Hf2FeCo (P4/mmm, tetragonal) was studied in SCAN, where its DOS within ~0.2 eV of EF equals 0.462 states/eV per atom, its ⟨vF⟩ equals 4.999 10⁵ m/s, its spin polarisation of the electronic states near the Fermi level equals 53.77 % and its largest atomic spin magnetic moment equals 1.240 Bohr magnetons.